Computed values

Task: estimate the PBEsol (partly with r2SCAN force constants) + T-matrix and Boltzmann transport result for Ir on the Zn site in indium gallium zinc oxide (#160) (ordered cell, q = +3, no phonon-electron scattering, isotropic average) (remark: the same calculation in r2SCAN missed its lab check on dopants that give free carriers; the defect's scattering is probably a little low; the real, disordered material conducts heat much less well).
Answer: critical defect density n_c for a 10% loss of lattice thermal conductivity (LTC) at room temperature 1.5e+19 cm⁻³ and critical defect density n_c for a 50% loss of lattice thermal conductivity (LTC) at room temperature 3.2e+20 cm⁻³